When NiSi₃P₄(102) (I4̄2m) (outermost layer NiSi₃P₄, subsurface NiSi₃P₄, from the bulk band edges) is calculated with HSE06, the EA is 4.6 eV.
When GeSi₂S₆(111̄) (C2/c) (outermost layer S, subsurface S and SiS, from the bulk band edges) is calculated with HSE06, the EA is 4.0 eV.
We ran r2SCAN on Bi₃GaO₆(010) (Cmc2₁) (outermost layer 2 O, subsurface O, from the bulk band edges) and found that its EA is 3.2 eV.
When CdZn₄Te₄Se(010) (Imm2) (outermost layer Zn, subsurface Te, Te, Zn and CdSe, from the bulk band edges) is calculated with HSE06, the EA is 3.6 eV.
We ran r2SCAN on BaSb₂B₄O₁₂(010) (C2/c) (outermost layer 2 O, subsurface Ba (out of BaB₂), 2 B (out of BaB₂), 2 O and 2 O, from the bulk band edges) and found that its EA is 4.1 eV.
When the (0001) surface of Sc6MoO12 (R-3) (ending in 3 O over 3 O and 3 Sc, from the bulk band edges) is calculated with HSE06, the EA is 3.9 eV.
We ran r2SCAN on the (21-31) surface of Sc7BCl12 (R3) (ending in Cl over Cl and Cl, from the bulk band edges) and found that its EA is 3.6 eV.
When CaBiO₃(112̄0) (R3) (outermost layer O, subsurface O and O, from the bulk band edges) is calculated with r2SCAN, the EA is 4.2 eV.